1. amorphous SiO2 with 4.1 OH per nm², reaction O-H* + MoO2Cl2 → O-MoO2Cl* + HCl at a full inhibitor layer of benzotriazole (bound by benzotriazole + OH* → C6H4N3* + H2O; 2.1 per nm²), 1.45 nm² cell, gas at 10 Pa: transition-state theory on r2SCAN+rVV10 (remark: not checked against measurements; one patch of a glass that a learned potential made; the slab has a lower form; with estimated vibrations) Arrhenius activation energy Ea with the adsorbed state as initial state, T = 400 °C 1.37 eV, log10 of the pre-exponential factor for the reaction from the adsorbed state in s⁻¹ at 400 °C 13.2, log10 of the forward rate constant from the adsorbed state (s⁻¹) at 400 °C 3.0, common logarithm of the rate coefficient for the reverse process (per second) at 400 °C 10.3, activation energy from the local Arrhenius slope for gaseous product desorption at 400 °C 0.43 eV, lg(A/s⁻¹), desorption of the gaseous product, T = 400 °C 15.1